DFT results

B on Ga's site in wurtzite GaN (P63mc) was studied in HSE06, where its total magnetisation (charge state +1) equals 1 μ_B and its total magnetisation (charge state 0) equals 0 μ_B. A complex of Zr on the Al site and C on the O site (Zr(Al)–C(O)) in corundum (alumina) was studied in HSE06 (remark: C_O–Zr_Al(-2) is lower with its parts further apart; C_O–Zr_Al(-2) has rearranged away from the named sites; the host may rearrange around C_O–Zr_Al(-2)), where its total magnetisation (charge state -2) equals 1 μ_B. Within HSE06, a complex of interstitial Na and C on the Si site (Na(i)–C(Si)) in quartz (silica) (P3_221) (remark: C_Si–Na_i can rearrange into a lower defect) is found to have a total magnetisation (charge state +2) of 1 μ_B, a total magnetisation (charge state +1) of 0 μ_B and a total magnetisation (charge state 0) of 1 μ_B. A complex of Y on the Hf site and La on the Hf site (Y(Hf)–La(Hf)) in HZO (Pc) (an ordered alloy) was studied in HSE06 (remark: the host may rearrange around La_Hf–Y_Hf(+2)), where its total magnetisation (charge state +2) equals 2 μ_B. Within HSE06, a complex of Y on the Hf site and W on the Hf site (Y(Hf)–W(Hf)) in m-hafnium oxide is found to have a total magnetisation (charge state +1) of 0 μ_B, a total magnetisation (charge state 0) of 1 μ_B, a total magnetisation (charge state -1) of 2 μ_B and a total magnetisation (charge state -2) of 3 μ_B. A complex of Hf on the Ga site and C on the O site (Hf(Ga)–C(O)) in monoclinic gallium oxide was studied in HSE06 (remark: the host may rearrange around C_O–Hf_Ga(+3)), where its total magnetisation (charge state +3) equals 0 μ_B. Within HSE06, F on O's site next to Zr on In's site in bixbyite In2O3 (Ia-3) is found to have a total magnetisation (charge state +2) of 0 μ_B. Within HSE06, Al on the Si site (Al(Si)) in 4H-silicon carbide (P6_3mc) is found to have a total magnetisation (charge state 0) of 1 μ_B and a total magnetisation (charge state -1) of 0 μ_B. A complex of interstitial H and Y on the Zr site (H(i)–Y(Zr)) in monoclinic zirconia was studied in HSE06, where its total magnetisation (charge state +1) equals 1 μ_B, its total magnetisation (charge state 0) equals 0 μ_B and its total magnetisation (charge state -2) equals 0 μ_B. A zinc divacancy (V(Zn)–V(Zn)) in IGZO (P2/m) (an ordered alloy) was studied in HSE06 (remark: v_Zn–v_Zn(-4) may not be converged; v_Zn–v_Zn can rearrange into a lower defect), where its total magnetisation (charge state -4) equals 0 μ_B. Within HSE06, a complex of an Al monovacancy and S on the N site (V(Al)–S(N)) in aluminum nitride (remark: S_N–v_Al can rearrange into a lower defect) is found to have a total magnetisation (charge state 0) of 2 μ_B, a total magnetisation (charge state -1) of 1 μ_B and a total magnetisation (charge state -2) of 0 μ_B.